| Formula | Case | Method | Remark | Core-level shift (CLS) of Si 2p from its mean binding energy at interior sites of the silicon layer [eV] |
|---|---|---|---|---|
| SiO2 on Si(001) (model 4) | Si atom (bonded to 1 O at 1.67 Å and 3 Si at 2.31 to 2.40 Å; 2.0 Å into the Si from the interface) in a stack | r²SCAN ΔSCF on HSE06 geometries | atoms' shifts narrowly missed their lab check; one small model of the interface; the frozen core made Si's shifts 12% too large in test molecules | 0.82 |